Compound  Symmetry  Theory  Remark  Result
Al6MoO12  R-3  HSE06 hybrid DFT  -  heat of formation -2.77 eV/atom
Sr2RuSnO6  P4/mmm, no. 123  r2SCAN meta-GGA  doubtful  V/N 12.8 Å³/atom